Calculated properties

Crystal; Symmetry; Case; Theory; Surface energy per unit area [J m⁻²]
(1 0 0)-oriented La2SeSn surface; I4_1/amd; -; r2SCAN+rVV10; 0.72
(11-20)-oriented Ba3P2S8 surface; P-3m1; -; r²SCAN; 0.29
CdZnTe2; I-42d; (100) surface; r2SCAN+rVV10; 0.50
(1 1 0)-oriented Al3TaZr4 surface; I4/mcm; -; r²SCAN; 1.93